First-principles data

Task: estimate the r²SCAN result for GaFe14Mo (Cmmm).
Answer: field gradient Vzz (Mo) 5.01 ×10²¹ V/m², field gradient's asymmetry (Mo) 0.68, quadrupole coupling size (Mo) 2.67 MHz, highest NQR line (Mo) 0.744 MHz, field gradient Vzz (Ga) 1.97 ×10²¹ V/m² and field gradient's asymmetry (Ga) 0.81

Q: What does r²SCAN give for NiIrSn2 (P-3m1)?
A: The field gradient Vzz (Ni) is -5.16 ×10²¹ V/m², the field gradient's asymmetry (Ni) is 0.00, the quadrupole coupling size (Ni) is 20.2 MHz, the highest NQR line (Ni) is 10.1 MHz, the field gradient Vzz (Sn) is 8.83 ×10²¹ V/m² and the field gradient's asymmetry (Sn) is 0.00.

Task: estimate the r²SCAN result for NiRh2Ir3 (C2/c).
Answer: field gradient Vzz (Ni) 1.02 ×10²¹ V/m², field gradient's asymmetry (Ni) 0.29, quadrupole coupling size (Ni) 4.00 MHz, highest NQR line (Ni) 2.03 MHz, field gradient Vzz (Rh) 1.10 ×10²¹ V/m² and field gradient's asymmetry (Rh) 0.34

Task: estimate the r²SCAN result for Ir3Rh3V2 (Pmmm).
Answer: field gradient Vzz (V) 0.49 ×10²¹ V/m², field gradient's asymmetry (V) 0.94, quadrupole coupling size (V) 0.616 MHz and highest NQR line (V) 0.120 MHz

Q: What does r²SCAN give for YSc2In (Immm)?
A: The field gradient Vzz (Y) is -3.63 ×10²¹ V/m², the field gradient's asymmetry (Y) is 0.78, the field gradient Vzz (Sc) is 2.13 ×10²¹ V/m², the field gradient's asymmetry (Sc) is 0.41, the quadrupole coupling size (Sc) is 11.3 MHz and the highest NQR line (Sc) is 2.39 MHz.

Task: estimate the r²SCAN+U result for TiNpAcO6 (P312).
Answer: field gradient Vzz (O) 1.58 ×10²¹ V/m², field gradient's asymmetry (O) 0.58, quadrupole coupling size (O) 0.976 MHz and highest NQR line (O) 0.277 MHz

Task: estimate the r²SCAN+U result for PbCrO3 (Pm-3m).
Answer: field gradient Vzz (Pb) 0.00 ×10²¹ V/m², field gradient Vzz (Cr) 0.00 ×10²¹ V/m², field gradient Vzz (O) 4.42 ×10²¹ V/m², field gradient's asymmetry (O) 0.00, quadrupole coupling size (O) 2.74 MHz and highest NQR line (O) 0.821 MHz

Task: estimate the r²SCAN result for PaRbCs2O4 (P2/m).
Answer: field gradient Vzz (Rb) -13.0 ×10²¹ V/m², field gradient's asymmetry (Rb) 0.91, quadrupole coupling size (Rb) 41.9 MHz, highest NQR line (Rb) 23.7 MHz, field gradient Vzz (Pa) 55.1 ×10²¹ V/m² and field gradient's asymmetry (Pa) 0.24